Simulation summary

Ba3Ga4Ge2 in C2/m
functional: r2SCAN
N_5d(EF) of Ba in states/(eV·Ba atom): 0.61
N_4s(EF) of Ga in states/(eV·Ga atom): 0.018
N_4p(EF) of Ga in states/(eV·Ga atom): 0.27
N_4s(EF) of Ge in states/(eV·Ge atom): 0.017
N_4p(EF) of Ge in states/(eV·Ge atom): 0.17

Sr2ZnSbO6 in I4/m
functional: r2SCAN
N_4d(EF) of Sr in states/(eV·Sr atom): 0.036
N_3d(EF) of Zn in states/(eV·Zn atom): 0.33
N_5s(EF) of Sb in states/(eV·Sb atom): 0.002
N_5p(EF) of Sb in states/(eV·Sb atom): 0.013
N_2p(EF) of O in states/(eV·O atom): 0.82

La2PtZn3Ga4 in P-4m2
functional: r2SCAN
N_5d(EF) of La in states/(eV·La atom): 0.69
N_4f(EF) of La in states/(eV·La atom): 0.086
N_5d(EF) of Pt in states/(eV·Pt atom): 0.33
N_3d(EF) of Zn in states/(eV·Zn atom): 0.015
N_4s(EF) of Ga in states/(eV·Ga atom): 0.047
N_4p(EF) of Ga in states/(eV·Ga atom): 0.34

Ba4Pt2I in R-3m
functional: r²SCAN+rVV10
N_5d(EF) of Ba in states/(eV·Ba atom): 0.55
N_5d(EF) of Pt in states/(eV·Pt atom): 0.032
N_5p(EF) of I in states/(eV·I atom): 0.042

CaPtIn6 in P4/mmm
functional: r2SCAN
N_3d(EF) of Ca in states/(eV·Ca atom): 0.22
N_5d(EF) of Pt in states/(eV·Pt atom): 0.14
N_5s(EF) of In in states/(eV·In atom): 0.050
N_5p(EF) of In in states/(eV·In atom): 0.28

BaZn5Ga7 in Imm2
functional: r2SCAN
N_5d(EF) of Ba in states/(eV·Ba atom): 0.35
N_3d(EF) of Zn in states/(eV·Zn atom): 0.011
N_4s(EF) of Ga in states/(eV·Ga atom): 0.11
N_4p(EF) of Ga in states/(eV·Ga atom): 0.27

Ba2Ag4ZnIn3 in P-4m2
functional: r2SCAN
N_5d(EF) of Ba in states/(eV·Ba atom): 0.96
N_4d(EF) of Ag in states/(eV·Ag atom): 0.071
N_3d(EF) of Zn in states/(eV·Zn atom): 0.006
N_5s(EF) of In in states/(eV·In atom): 0.061
N_5p(EF) of In in states/(eV·In atom): 1.18

Zr3N2 in P-3m1
functional: r2SCAN
N_4d(EF) of Zr in states/(eV·Zr atom): 0.73
N_2p(EF) of N in states/(eV·N atom): 0.095

CaYNi4Si4 in P4/mmm
functional: r2SCAN
N_3d(EF) of Ca in states/(eV·Ca atom): 0.39
N_4d(EF) of Y in states/(eV·Y atom): 0.65
N_3d(EF) of Ni in states/(eV·Ni atom): 0.62
N_3p(EF) of Si in states/(eV·Si atom): 0.32

La3CoRu in P21/m
functional: r2SCAN
N_5d(EF) of La in states/(eV·La atom): 0.63
N_4f(EF) of La in states/(eV·La atom): 0.064
N_3d(EF) of Co in states/(eV·Co atom): 0.37
N_4d(EF) of Ru in states/(eV·Ru atom): 0.31

PdSi (palladium monosilicide) in P4/nmm
functional: r2SCAN
N_4d(EF) of Pd in states/(eV·Pd atom): 0.15
N_3p(EF) of Si in states/(eV·Si atom): 0.22

Y2MnPt9 in P4/mmm
functional: r2SCAN
N_4d(EF) of Y in states/(eV·Y atom): 0.30
N_3d(EF) of Mn in states/(eV·Mn atom): 0.29
N_5d(EF) of Pt in states/(eV·Pt atom): 0.80